DFT results

Within r2SCAN+rVV10, Li2Ba2AgAsTe2 (P3m1) is found to have a magnetic moment per atom of 0.00 μ_B/atom. Within r2SCAN, CsLaIr4Si4 (P4/mmm) is found to have a magnetic moment per atom of 0.00 μ_B/atom. La3NBr3 (I4132) was studied in r2SCAN+rVV10, where its magnetic moment per atom equals 0.00 μ_B/atom. HfTi2TaNbC4N (Imm2) was studied in r2SCAN, where its magnetic moment per atom equals 0.00 μ_B/atom. Within r2SCAN, MoPd25Sn6 (Pm-3m) is found to have a magnetic moment per atom of 0.00 μ_B/atom. Sc2MoSi2 (Immm) was studied in r2SCAN, where its magnetic moment per atom equals 0.00 μ_B/atom. Within r2SCANh, beryllium selenide (C2/m) is found to have a magnetic moment per atom of 0.00 μ_B/atom. ErPt2Ga (P63/mmc) was studied in r2SCAN (remark: 4f moments left out), where its magnetic moment per atom equals 0.00 μ_B/atom. LiCu2PS4 (I-42m) was studied in HSE06, where its magnetic moment per atom equals 0.00 μ_B/atom. Within r2SCAN+D4, Mo3S7Br4 (C2/m) is found to have a magnetic moment per atom of 0.00 μ_B/atom. CdZnSeS (Pmn21) was studied in r2SCAN, where its magnetic moment per atom equals 0.00 μ_B/atom. Ti2RuAl (Fm-3m) was studied in r2SCAN, where its magnetic moment per atom equals 0.00 μ_B/atom. Within r2SCAN+rVV10, Cd3S2BrCl (P213) is found to have a magnetic moment per atom of 0.00 μ_B/atom. Within r2SCAN, Mo3Zn (Pm-3n) is found to have a magnetic moment per atom of 0.00 μ_B/atom. Within r2SCAN+U+rVV10, NiVTcO7 (P213) is found to have a magnetic moment per atom of 0.00 μ_B/atom. RhIrP (Pnma) was studied in r2SCAN, where its magnetic moment per atom equals 0.00 μ_B/atom. Zr2Ga3 (Fdd2) was studied in r2SCAN, where its magnetic moment per atom equals 0.00 μ_B/atom. Within r2SCAN, Ta3Ru (P4/nmm) is found to have a magnetic moment per atom of 0.00 μ_B/atom. Zn28PdO30 (Cm) was studied in HSE06, where its magnetic moment per atom equals 0.00 μ_B/atom. LiBaPdAlS4 (I-4) was studied in HSE06, where its magnetic moment per atom equals 0.00 μ_B/atom. Within r2SCAN, Mg6SbPN2 (Fm-3m) is found to have a magnetic moment per atom of 0.00 μ_B/atom. Zn3Mo2O9 (P21/m) was studied in HSE06, where its magnetic moment per atom equals 0.00 μ_B/atom. Within r2SCAN, Fe3AlSb (I4/m) is found to have a magnetic moment per atom of 1.49 μ_B/atom. Hf2Ta3Si4 (Pnma) was studied in r2SCAN, where its magnetic moment per atom equals 0.00 μ_B/atom.